First-principles data

Compound	Symmetry	Case	Method	Remark	Result
3C-SiC	F-43m	Br on C's site, charge +1, no free-carrier scattering, 1e20 defects/cm³	HSE06 (partly with r²SCAN force constants) + T-matrix and Boltzmann transport	the same calculation in r2SCAN missed its lab check on dopants that give free carriers; the defect's scattering is probably a little low; from a small supercell, whose images affect the defect strongly	mean defect scattering rate of 2 THz phonons 0.72 ns⁻¹; mean defect scattering rate of 3 THz phonons 7.7 ns⁻¹; mean defect scattering rate of 4 THz phonons 180 ns⁻¹; mean defect scattering rate of 6 THz phonons 110 ns⁻¹; mean defect scattering rate of 8 THz phonons 120 ns⁻¹; mean defect scattering rate of 12 THz phonons 100 ns⁻¹
gallium arsenide	-	$\mathrm{Si_{i}}$ defect, neutral, defect concentration 1 × 10²⁰ cm⁻³	r²SCAN + T-matrix and Boltzmann transport	this method missed its lab check; its structure depends on the supercell's size	mean defect scattering rate of 0.5 THz phonons 1.0 ns⁻¹; mean defect scattering rate of 1 THz phonons 110 ns⁻¹; mean defect scattering rate of 1.5 THz phonons 59 ns⁻¹; mean defect scattering rate of 2 THz phonons 86 ns⁻¹; mean defect scattering rate of 3 THz phonons 79 ns⁻¹; mean defect scattering rate of 4 THz phonons 36 ns⁻¹
indium gallium zinc oxide	R3m, no. 160	$\mathrm{Re_{In}}$ defect, ordered structure, charge state +1, 3 unpaired electrons, free-carrier scattering neglected, defect concentration 1 × 10²⁰ cm⁻³	PBEsol (partly with r²SCAN force constants) + T-matrix and Boltzmann transport	the same calculation in r2SCAN missed its lab check on dopants that give free carriers; the defect's scattering is probably a little low; leaves out scattering by the defect's spin or reorientation; the real, disordered material conducts heat much less well	mean defect scattering rate of 0.5 THz phonons 0.011 ns⁻¹; mean defect scattering rate of 1 THz phonons 0.15 ns⁻¹; mean defect scattering rate of 1.5 THz phonons 0.71 ns⁻¹; mean defect scattering rate of 2 THz phonons 2.9 ns⁻¹; mean defect scattering rate of 3 THz phonons 30 ns⁻¹; mean defect scattering rate of 4 THz phonons 31 ns⁻¹
cubic BAs	F-43m	interstitial Co, charge +1, 2 unpaired electrons, no free-carrier scattering, 1e20 defects/cm³	HSE06 (partly with r²SCAN force constants) + T-matrix and Boltzmann transport	the same calculation in r2SCAN missed its lab check on dopants that give free carriers; leaves out scattering by the defect's spin or reorientation; from a small supercell, whose images affect the defect strongly	mean defect scattering rate of 1.5 THz phonons 0.22 ns⁻¹; mean defect scattering rate of 2 THz phonons 0.79 ns⁻¹; mean defect scattering rate of 3 THz phonons 6.2 ns⁻¹; mean defect scattering rate of 4 THz phonons 45 ns⁻¹; mean defect scattering rate of 6 THz phonons 88 ns⁻¹; mean defect scattering rate of 8 THz phonons 60 ns⁻¹